First-principles data

compound	theory	200 °C forward rate constant, log10(k/s⁻¹)	300 °C forward rate constant, log10(k/s⁻¹)	400 °C forward rate constant, log10(k/s⁻¹)	log10 of the backward rate constant in site⁻¹ s⁻¹ at 300 °C and unit coverages	log10 of the reactive uptake coefficient per gas-surface collision at T = 300 °C
elementary step CH3NCCH2* + * → CH3NCCH* + H* on Ru(10-11)	harmonic transition-state theory on RPBE//rev-vdW-DF2	9.1	9.9	10.4	6.4	0.0